Simulation summary

crystal  symmetry  case  method  remark  result
AlN (aluminum nitride)  -  Y–vacancy complex (Y_{Al}–V_{N}), charge +2, spin 1/2, about Cs symmetry, nucleus: Al with 4 N at 1.86 to 1.91 Å, 2.92 Å from the atom with the most spin, mean of 2 alike  HSE06 hybrid DFT  -  ²⁷Al quadrupolar coupling constant -3.88 MHz; asymmetry of the EFG tensor 0.63; Voronoi atomic spin population ρ 0.003 electrons; atomic s spin population ρ_s (PAW sphere) 0.001 electrons; p-orbital spin population in the atom's PAW sphere 0.001 electrons; d-projected spin magnetization within the atom's PAW sphere 0.001 electrons
quartz (silica)  P3221  substitutional Bi on the Si site (Bi_{Si}), charge 0, spin 1/2, about C1 symmetry, nucleus: Si with 4 O at 1.60 to 1.62 Å, 4.27 Å from the atom with the most spin  HSE06 hybrid DFT  the isotropic part lacks core polarization  smallest-magnitude principal value of the ²⁹Si hyperfine tensor -10.8 MHz; intermediate-magnitude principal value of the ²⁹Si hyperfine tensor -10.9 MHz; ²⁹Si A-tensor eigenvalue of greatest magnitude -15.0 MHz